PBEsol gives the hafnium tantalum nitride Hf3TaN3 (space group R3m) (remark: without LO-TO splitting) a top optical phonon of 584 cm-1.
PBEsol gives intermetallic TaNb2MoCo2 (space group Fmm2) a longitudinal speed of sound in a polycrystal of 5.669 km/s, a transverse speed of sound in a polycrystal of 2.785 km/s and an elastic Debye temperature of 380.2 K.
optB86b-vdW gives intermetallic Pd2CoAu (space group P4/mmm) a lowest optical phonon at the zone centre (negative if imaginary) of 81.47 cm⁻¹.
PBEsol gives the strontium zinc indium silicide SrZnInSi2 (space group Imm2) (remark: without LO-TO splitting) a top optical phonon of 331 cm-1.